Computed values

- underdense amorphous InGaZnO4 of density 5.53 g/cm³, In atom (bonded to 5 O and 1 H; to 5 O without the defect; 1.92 Å from the defect) at an O vacancy holding one H (charge +1; as H on metal; the missing O was bonded to 2 In and 1 Ga; nearest metals Ga at 2.0 Å, In at 2.1 Å, In at 2.7 Å, Ga at 3.0 Å and Zn at 3.3 Å): LAK on r2SCAN geometries (remark: such values missed their lab check, which had only other elements; a learned potential made the glass) quadrupole coupling C_Q of ¹¹⁵In 194 MHz